DFT results

With r2SCAN+U, we obtain for InTiF<sub>6</sub> (P-1) an E above hull of 4 meV per atom and a theoretical density of 4.06 g/cm3. Calculations on ZrCu<sub>2</sub>Zn (F-43m) with r2SCAN meta-GGA yield a CIELAB lightness of 70, a colour parameter a* of 9, a b* coordinate in CIELAB colour space of -4 and a CIELAB chroma C* of 10.